DFT results

Crystal, System, Theory, Remark, Result
gaseous ZrCl⁺, "triplet, cation of: zirconium monochloride", ωB97X-D3(BJ), -, zero-point vibrational energy (ZPVE) 0.029 eV; harmonic frequency 469 cm⁻¹
reduced-density amorphous InGaZnO4 (ρ = 5.53 g cm⁻³), "In atom (with a share of the trapped electrons; neighbours O at 2.10, 2.11, 2.48 and 2.49 Å; H at 1.95 Å; nearest metal In at 2.77 Å; 1.43 Å from the defect) at an O vacancy holding one H (charge -1; as H on metal; the missing O was bonded to 2 In and 1 Ga; nearest metals In at 1.4 Å, In at 2.1 Å, Ga at 2.7 Å, Ga at 3.2 Å and Zn at 3.2 Å)", r²SCAN, "such values missed their lab check, which had only other elements; a learned potential made the glass; it may ionize in a larger cell; metals trap two of the electrons, and in HSE06 such forms are almost never as stable as charge +1", ¹¹⁵In NQCC (C_Q) -280 MHz; electric field gradient asymmetry parameter 0.57
(2×1)-reconstructed Si(100) surface with each dimer atom capped by a single H, "ordered monolayer of the alkene C8H7F9 (Si-H* + R-CH=CH2 → Si-CH2CH2R*, R = 1H,1H,2H,2H-perfluorohexyl), grafting density 3.38 molecules/nm², 2 per simulation cell", rev-vdW-DF2, -, number of tail bonds in the gauche conformation 0 per cell; ⟨N_bonds⟩ (molecule–surface) 1 per molecule; average distance from the adsorbate's C to the surface Si atoms it is bonded to 1.91 Å
the gas-phase reaction Zn(C2H5)(acac) → Zn(C2H5)(CH3) + CH3C(O)CHCO, acac: acetylacetonate, r2SCAN+rVV10//PBE0-D3(BJ), not checked against measurements, ΔH_298K of reaction 228.6 kJ/mol
one Xe atom on free-standing monolayer h-BN with a four-atom hole (one N and its three neighbours) whose 6 rim atoms are replaced by O, -, rev-vdW-DF2 on r2SCAN+rVV10 geometries, r2SCAN+rVV10 missed its lab check on the few such cases measured, energy of the physisorbed state relative to the separated adsorbate and surface -0.171 eV
m-HfO2, "(Va(O)–Sn(Hf)) defect complex, most stable configuration of each charge state", r²SCAN, its two charges lie on unlike sites or axes; not checked against measurements, "transition level (0/2+) above Ev 2.24 eV; shift per unit pressure of the (+2/0) defect level measured from the valence band edge, ET − EV -1 meV/GPa; d[EC − ε(+2/0)]/dP 6 meV/GPa"
the gas-phase reaction Zr(OMe)3(OSiMe3) → Zr(OMe)3 + OSiMe3, -, PBE0-D3(BJ), -, "R(Zr-O_LG) in the reactant, LG = leaving group 1.947 Å; total Wiberg-Mayer bond order to the dissociating ligand 0.90; compliance-based force constant of the bond that breaks 343 N/m; Bader charge of the leaving ligand in the reactant -0.68 e; vertical electronic dissociation energy (unrelaxed fragments) 569 kJ/mol"
(101) face of α-cristobalite (SiO2) bearing 4.9 single silanols (≡Si–OH) per square nanometre, "reaction O-TaCl4* + H → O-TaCl3* + HCl (ligand's removal by a hydrogen atom; following O-H* + TaCl5 → O-TaCl4* + HCl; the grafted Ta is bonded to one O and one OH of the surface), 1.63 nm² supercell", HSE06-D3(BJ)//r2SCAN+rVV10, not checked against measurements, "net energy change from isolated reactants to isolated products -0.99 eV; energy of the adsorbed products relative to the separated reactants, prior to desorption -0.97 eV; desorption energy of the gas-phase product -0.02 eV"